## intermetallic Cu5NiAl2 (Pn-3m)
DFT (LDA) results
remark: doubtful: it includes the strain energy of another functional's geometry
energy of mixing ΔE_mix (reference states: Cu3Al and Ni3Al, both in space group Fm-3m): -20.03 meV atom⁻¹